Calculated properties

Within r2SCAN+rVV10 shifted to the HSE06 gap, triclinic C24H18N10O10 (P-1) is found to have a refractive index extrapolated to infinite wavelength of 1.83, an electronic dielectric constant of 3.36, a refractive index at 589 nm of 1.90, a long-wavelength birefringence of 0.509, an optical anisotropy Δn (589 nm) of 0.585 and an Abbe number (ν_d) of 16.
C6H6N4O8 (P-1) was studied in r2SCAN+rVV10 shifted to the HSE06 gap, where its refractive index extrapolated to infinite wavelength equals 1.71, its electronic dielectric constant equals 2.91, its refractive index at 589 nm equals 1.73, its long-wavelength birefringence equals 0.135, its optical anisotropy Δn (589 nm) equals 0.144 and its Abbe number (ν_d) equals 39.
Within r2SCAN+U+rVV10 shifted to the HSE06 gap, trigonal RbSnVBr6 (P312) is found to have a refractive index extrapolated to infinite wavelength of 2.22, an electronic dielectric constant of 4.91, a refractive index at 589 nm of 1.84, a long-wavelength birefringence of 0.415, an optical anisotropy Δn (589 nm) of 0.212 and a direct absorption edge (α = 1 μm⁻¹) of 1.07 eV.
tetragonal Li2HgHfF8 (I-4) was studied in r2SCAN shifted to the HSE06 gap, where its refractive index extrapolated to infinite wavelength equals 1.57, its electronic dielectric constant equals 2.46, its refractive index at 589 nm equals 1.58, its long-wavelength birefringence equals 0.015, its optical anisotropy Δn (589 nm) equals 0.016 and its Abbe number (ν_d) equals 69.
Within r2SCAN+U shifted to the HSE06 gap, monoclinic NiIn2PuO8 (C2/m) is found to have a refractive index extrapolated to infinite wavelength of 2.43, an electronic dielectric constant of 5.91, a refractive index at 589 nm of 2.82, a long-wavelength birefringence of 0.433, an optical anisotropy Δn (589 nm) of 0.931 and a direct absorption edge (α = 1 μm⁻¹) of 2.20 eV.
Within r2SCAN shifted to the HSE06 gap, RbTaSi3O9 (P-6c2) is found to have a refractive index extrapolated to infinite wavelength of 1.65, an electronic dielectric constant of 2.73, a refractive index at 589 nm of 1.67, a long-wavelength birefringence of 0.025, an optical anisotropy Δn (589 nm) of 0.029 and an Abbe number (ν_d) of 50.
Within r2SCAN shifted to the HSE06 gap, monoclinic CaBeSiO4 (Cm) is found to have a refractive index extrapolated to infinite wavelength of 1.63, an electronic dielectric constant of 2.66, a refractive index at 589 nm of 1.64, a long-wavelength birefringence of 0.022, an optical anisotropy Δn (589 nm) of 0.023 and an Abbe number (ν_d) of 67.
monoclinic Zn2MnSiO6 (P2_1) was studied in r2SCAN+U shifted to the HSE06 gap, where its refractive index extrapolated to infinite wavelength equals 2.03, its electronic dielectric constant equals 4.10, its refractive index at 589 nm equals 2.13, its long-wavelength birefringence equals 0.112, its optical anisotropy Δn (589 nm) equals 0.142 and its direct absorption edge (α = 1 μm⁻¹) equals 2.65 eV.
Within r2SCAN+rVV10 shifted to the HSE06 gap, trigonal RbNaReBr6 (P-31c) is found to have a refractive index extrapolated to infinite wavelength of 1.85, an electronic dielectric constant of 3.42, a refractive index at 589 nm of 1.92, a long-wavelength birefringence of 0.006, an optical anisotropy Δn (589 nm) of 0.012 and an Abbe number (ν_d) of 14.
triclinic Fe2(C2O4)(HPO4)2·2H2O (P-1) was studied in r2SCAN+U+rVV10 shifted to the HSE06 gap, where its refractive index extrapolated to infinite wavelength equals 1.69, its electronic dielectric constant equals 2.84, its refractive index at 589 nm equals 1.72, its long-wavelength birefringence equals 0.170, its optical anisotropy Δn (589 nm) equals 0.190 and its Abbe number (ν_d) equals 27.
Within r2SCAN shifted to the HSE06 gap, CuSeO3 (Pbca) is found to have a refractive index extrapolated to infinite wavelength of 2.02, an electronic dielectric constant of 4.07, a refractive index at 589 nm of 2.09, a long-wavelength birefringence of 0.302, an optical anisotropy Δn (589 nm) of 0.360 and an Abbe number (ν_d) of 16.
Within r2SCAN shifted to the HSE06 gap, monoclinic Y5CuW8O32 (C2) is found to have a refractive index extrapolated to infinite wavelength of 2.20, an electronic dielectric constant of 4.82, a refractive index at 589 nm of 2.32, a long-wavelength birefringence of 0.097, an optical anisotropy Δn (589 nm) of 0.136 and a direct absorption edge (α = 1 μm⁻¹) of 2.31 eV.
Ca2GeI6 (P-31m) was studied in r2SCAN+rVV10 shifted to the HSE06 gap, where its refractive index extrapolated to infinite wavelength equals 2.20, its electronic dielectric constant equals 4.84, its refractive index at 589 nm equals 2.33, its long-wavelength birefringence equals 0.041, its optical anisotropy Δn (589 nm) equals 0.053 and its Abbe number (ν_d) equals 12.
Within r2SCAN+rVV10 shifted to the HSE06 gap, monoclinic C8H15F3N4O4 (P2_1) is found to have a refractive index extrapolated to infinite wavelength of 1.56, an electronic dielectric constant of 2.43, a refractive index at 589 nm of 1.57, a long-wavelength birefringence of 0.124, an optical anisotropy Δn (589 nm) of 0.131 and an Abbe number (ν_d) of 60.
Within r2SCAN+rVV10 shifted to the HSE06 gap, RaSe2 (C2/c) is found to have a refractive index extrapolated to infinite wavelength of 2.40, an electronic dielectric constant of 5.78, a refractive index at 589 nm of 2.92, a long-wavelength birefringence of 0.691, an optical anisotropy Δn (589 nm) of 1.446 and a direct absorption edge (α = 1 μm⁻¹) of 2.02 eV.
monoclinic C14H17NO2 (P2_1) was studied in r2SCAN+rVV10 shifted to the HSE06 gap, where its refractive index extrapolated to infinite wavelength equals 1.71, its electronic dielectric constant equals 2.92, its refractive index at 589 nm equals 1.74, its long-wavelength birefringence equals 0.183, its optical anisotropy Δn (589 nm) equals 0.205 and its Abbe number (ν_d) equals 34.
monoclinic MgAlO(AsO4) (C2/c) was studied in r2SCAN shifted to the HSE06 gap, where its refractive index extrapolated to infinite wavelength equals 1.71, its electronic dielectric constant equals 2.92, its refractive index at 589 nm equals 1.73, its long-wavelength birefringence equals 0.056, its optical anisotropy Δn (589 nm) equals 0.057 and its Abbe number (ν_d) equals 53.
Within r2SCAN shifted to the HSE06 gap, cubic NaLi8NSe3 (Pm-3m) is found to have a refractive index extrapolated to infinite wavelength of 2.08, an electronic dielectric constant of 4.33, a refractive index at 589 nm of 2.16, an Abbe number (ν_d) of 18, a direct absorption edge (α = 1 μm⁻¹) of 3.74 eV and a theoretical blueshift of the absorption onset from the bandgap of 0.57 eV.
Within r2SCAN+rVV10 shifted to the HSE06 gap, trigonal CsTlCdCl6 (P312) is found to have a refractive index extrapolated to infinite wavelength of 1.73, an electronic dielectric constant of 3.00, a refractive index at 589 nm of 1.77, a long-wavelength birefringence of 0.008, an optical anisotropy Δn (589 nm) of 0.011 and an Abbe number (ν_d) of 24.
Within r2SCAN shifted to the HSE06 gap, tetragonal RaBe2As2 (I4/mmm) is found to have a refractive index extrapolated to infinite wavelength of 3.11, an electronic dielectric constant of 9.66, a refractive index at 589 nm of 3.32, a long-wavelength birefringence of 0.133, an optical anisotropy Δn (589 nm) of 0.228 and a direct absorption edge (α = 1 μm⁻¹) of 1.04 eV.
Within r2SCAN+U+rVV10 shifted to the HSE06 gap, orthorhombic AlCrO2Cl2 (Pmm2) is found to have a refractive index extrapolated to infinite wavelength of 1.88, an electronic dielectric constant of 3.55, a refractive index at 589 nm of 1.92, a long-wavelength birefringence of 0.097, an optical anisotropy Δn (589 nm) of 0.092 and an Abbe number (ν_d) of 31.
Within r2SCAN+rVV10 shifted to the HSE06 gap, orthorhombic Rb2PtTe2 (Immm) is found to have a refractive index extrapolated to infinite wavelength of 2.51, an electronic dielectric constant of 6.33, a refractive index at 589 nm of 2.87, a long-wavelength birefringence of 0.787, an optical anisotropy Δn (589 nm) of 1.231 and a direct absorption edge (α = 1 μm⁻¹) of 2.47 eV.
Within r2SCAN+U+rVV10 shifted to the HSE06 gap, monoclinic TlMnH2Cl8 (C2/m) is found to have a refractive index extrapolated to infinite wavelength of 1.92, an electronic dielectric constant of 3.70, a refractive index at 589 nm of 2.03, a long-wavelength birefringence of 0.148, an optical anisotropy Δn (589 nm) of 0.192 and a direct absorption edge (α = 1 μm⁻¹) of 2.60 eV.
monoclinic ordered ScBr0.5Cl1.5 (C2/m) was studied in r2SCAN+rVV10 shifted to the HSE06 gap, where its refractive index extrapolated to infinite wavelength equals 2.79, its electronic dielectric constant equals 7.80, its refractive index at 589 nm equals 1.46, its long-wavelength birefringence equals 1.438, its optical anisotropy Δn (589 nm) equals 0.915 and its direct absorption edge (α = 1 μm⁻¹) equals 0.89 eV.
Within r2SCAN shifted to the HSE06 gap, orthorhombic RbAlF4 (Pmmn) is found to have a refractive index extrapolated to infinite wavelength of 1.42, an electronic dielectric constant of 2.00, a refractive index at 589 nm of 1.42, a long-wavelength birefringence of 0.006, an optical anisotropy Δn (589 nm) of 0.006 and an Abbe number (ν_d) of 130.
trigonal BiInMoO6 (P-31c) was studied in r2SCAN shifted to the HSE06 gap, where its refractive index extrapolated to infinite wavelength equals 2.58, its electronic dielectric constant equals 6.68, its refractive index at 589 nm equals 2.91, its long-wavelength birefringence equals 0.022, its optical anisotropy Δn (589 nm) equals 0.045 and its direct absorption edge (α = 1 μm⁻¹) equals 2.50 eV.
monoclinic Rb2CeBr8 (C2/m) was studied in r2SCAN+rVV10 shifted to the HSE06 gap, where its refractive index extrapolated to infinite wavelength equals 1.88, its electronic dielectric constant equals 3.53, its refractive index at 589 nm equals 2.03, its long-wavelength birefringence equals 0.422, its optical anisotropy Δn (589 nm) equals 0.528 and its direct absorption edge (α = 1 μm⁻¹) equals 2.38 eV.
BaSrMgSbP (Cmc21) was studied in r2SCAN+rVV10 shifted to the HSE06 gap, where its refractive index extrapolated to infinite wavelength equals 2.85, its electronic dielectric constant equals 8.13, its refractive index at 589 nm equals 3.39, its long-wavelength birefringence equals 0.052, its optical anisotropy Δn (589 nm) equals 0.438 and its direct absorption edge (α = 1 μm⁻¹) equals 1.38 eV.
monoclinic LiPbAuSe2 (P2/c) was studied in r2SCAN+rVV10 shifted to the HSE06 gap, where its refractive index extrapolated to infinite wavelength equals 3.02, its electronic dielectric constant equals 9.14, its refractive index at 589 nm equals 3.49, its long-wavelength birefringence equals 0.242, its optical anisotropy Δn (589 nm) equals 0.371 and its direct absorption edge (α = 1 μm⁻¹) equals 2.12 eV.
Within r2SCAN+rVV10 shifted to the HSE06 gap, (NO2)IrF6 (Cmmm) is found to have a refractive index extrapolated to infinite wavelength of 1.74, an electronic dielectric constant of 3.02, a refractive index at 589 nm of 1.88, a long-wavelength birefringence of 0.292, an optical anisotropy Δn (589 nm) of 0.305 and a direct absorption edge (α = 1 μm⁻¹) of 2.09 eV.
cubic MgZnIn2F6 (Fm-3m) was studied in r2SCAN shifted to the HSE06 gap, where its refractive index extrapolated to infinite wavelength equals 1.91, its electronic dielectric constant equals 3.64, its refractive index at 589 nm equals 1.98, its Abbe number (ν_d) equals 15, its direct absorption edge (α = 1 μm⁻¹) equals 3.89 eV and its theoretical blueshift of the absorption onset from the bandgap equals 0.28 eV.
Within r2SCAN shifted to the HSE06 gap, monoclinic RbAcSiO4 (P2_1/m) is found to have a refractive index extrapolated to infinite wavelength of 1.67, an electronic dielectric constant of 2.79, a refractive index at 589 nm of 1.69, a long-wavelength birefringence of 0.035, an optical anisotropy Δn (589 nm) of 0.036 and an Abbe number (ν_d) of 58.